DFT results

HSE06 + transition-state theory with a kT/h prefactor gives a regular O atom near the interface of SiO2 on 4H-SiC(1-100) (2.0 Å into the amorphous SiO2 from interface 1, total charge +1, reaction: among the atoms of H in a bond of the channel, a step that breaks C-H and forms O-H) (remark: one path at one site in one model; a more direct path may be much lower; the products have a lower arrangement; not checked against measurements) a log10 k_−1 (k_−1 in s⁻¹, reverse step, ZPE-corrected) at 125 °C of -4.4 and a log10 k_−1 (k_−1 in s⁻¹, reverse step, ZPE-corrected) at 400 °C of 2.9. LC-ωPBE + transition-state theory with a kT/h prefactor gives a threefold-coordinated Ge with two Si and one Ge neighbours and an unpaired dangling bond, near SiO2 on relaxed Si0.5Ge0.5(001) (0.5 Å into the Si0.5Ge0.5 from interface 2, total charge 0, reaction: Ge• + NH3 → Ge-NH2 + H) (remark: one path at one site in one model; the bonds that change differ from those named; the released atom ends up bonded, not free; not checked against measurements) a log10 k_−1 (k_−1 in s⁻¹, reverse step, ZPE-corrected) at 125 °C of 5.0 and a log10 k_−1 (k_−1 in s⁻¹, reverse step, ZPE-corrected) at 400 °C of 8.5. HISS + transition-state theory with a kT/h prefactor predicts that a Si dangling bond (backed by two Si and one O) near the interface of HfSiO4 on Si(001) (0.7 Å into the Si from interface 1, the upper (001) face of Si against HfSiO4, total charge 0, reaction: Si-H + H′2 → Si-H′ + HH′) (remark: one path at one site in one model; the products have a lower arrangement; the same calculation in HSE06 missed its lab check) has a log10 k_−1 (k_−1 in s⁻¹, reverse step, ZPE-corrected) at 125 °C of -12.8 and a log10 k_−1 (k_−1 in s⁻¹, reverse step, ZPE-corrected) at 400 °C of -2.0.